Calculated properties

Crystal	Space group	Theory	Formation energy [eV/atom]
Pt5Fe	C2/m	SevenNet-l3i5 (machine-learned potential)	0.0